Calculated properties

According to r²SCAN+U, ZnNiCoO(PO4)2 (Pnma) has a valence band effective density of states Nv at 300 K of 1.9e+20 cm^-3, a VB1–VB2 splitting in the spin channel of the VBM of 0.00 eV and a separation of the valence-band edges of the two spin channels of 0.23 eV.

According to r²SCAN+rVV10, hydrodresserite (BaAl2(CO3)2(OH)4·3H2O) has a 24 component of the elastic stiffness tensor in Voigt notation of -5.4 GPa, a 25 component of the elastic stiffness tensor in Voigt notation of 1.6 GPa, a 26 component of the elastic stiffness tensor in Voigt notation of 3.7 GPa, a 34 component of the elastic stiffness tensor in Voigt notation of 1.8 GPa, a 35 component of the elastic stiffness tensor in Voigt notation of -0.7 GPa and a 36 component of the elastic stiffness tensor in Voigt notation of -7.6 GPa.

At the r2SCAN level, the barium rhodium oxide Ba4RhO6 (R-3c, No. 167) shows an electron band mass of 32.00 m₀.

According to r²SCAN+U, the lanthanum iron rhenium oxide La5FeRe3O16 (P-1, No. 2) has a valence band effective density of states Nv at 300 K of 1.2e+20 cm^-3, a VB1–VB2 splitting in the spin channel of the VBM of 0.10 eV and a separation of the valence-band edges of the two spin channels of 0.27 eV.

At the r2SCAN level, LaAuGa2 (Cmcm) shows a plasma energy of 3.28 eV, a vF,rms of 5.95 ×10⁵ m/s, a ρ·λ of 29.9 ×10⁻¹⁶ Ω m², a ħω_p,min of 3.06 eV, a Drude plasma energy (maximum over directions) of 3.52 eV and a resistivity × MFP along the best axis of 27.5 ×10⁻¹⁶ Ω m².

According to r2SCAN, the strontium magnesium gold silicide SrMgAu2Si (I-4m2, No. 119) has a plasma energy of 4.66 eV, a vF,rms of 6.83 ×10⁵ m/s, a ρ·λ of 16.5 ×10⁻¹⁶ Ω m², a ħω_p,min of 4.31 eV, a Drude plasma energy (maximum over directions) of 4.82 eV and a resistivity × MFP along the best axis of 15.2 ×10⁻¹⁶ Ω m².

According to r2SCAN, RbNa2GeF8 (P2/m, No. 10) has a computed band-gap energy of 2.40 eV.

At the r2SCAN level, the strontium palladium arsenide Sr3Pd2As4 (C2/m, No. 12) shows a N(EF) of 0.43 per eV per atom.

According to r2SCAN, the strontium scandium neptunium oxide Sr2ScNpO6 (P2_1/c, No. 14) has an electron effective mass for density of states calculations of 9.7 m₀, a 300 K effective density of conduction-band states NC of 7.5e+20 cm^-3, an energy difference from the first conduction band to the next with the same spin of 0.00 eV, a hole mass of 8.2 m₀, a mh* (DOS) of 7.0 m₀ and a valence band effective density of states Nv at 300 K of 4.6e+20 cm^-3.

At the r²SCAN+U+rVV10 level, Na2MnGeBr6 (R3) shows an electron effective mass for density of states calculations of 3.0 m₀, a 300 K effective density of conduction-band states NC of 1.3e+20 cm^-3, an energy difference from the first conduction band to the next with the same spin of 0.20 eV, a hole mass of 2.2 m₀, a mh* (DOS) of 2.1 m₀ and a valence band effective density of states Nv at 300 K of 7.6e+19 cm^-3.

At the r2SCAN level, NiIr intermetallic (C2/m, No. 12) shows a nickel electric field gradient (Vzz) of 1.74 ×10²¹ V/m², an EFG asymmetry parameter η at the Ni site of 0.34, a Ni NQCC (absolute value) of 6.82 MHz and a highest zero-field quadrupole resonance frequency of the Ni nuclei of 3.47 MHz.

According to r²SCAN+rVV10, the cesium phosphide Cs4P3 (Cmcm, No. 63) has a dNN(P–P) of 2.18 Å and a minimum cesium–phosphorus bond distance d_min of 3.58 Å.